First-principles data

Hf3Zr3CoGa2 in P-62m by DFT (r2SCAN) → D(EF) with spin-orbit interaction 1.02 per eV per atom
Cs2Ce2O5 in C2/m by DFT (r2SCAN) → electron occupation of the 2p subshell per oxygen atom 4.7, occupied O 2p band center relative to the valence band maximum -1.39 eV
AuLaO2 in Immm by DFT (r2SCAN) → formation energy -2.35 eV/atom
ordered Ba0.875Sr0.125 in Fm-3m by DFT (r2SCAN) → closest Ba–Ba contact distance 4.53 Å, dNN(Ba–Sr) 4.53 Å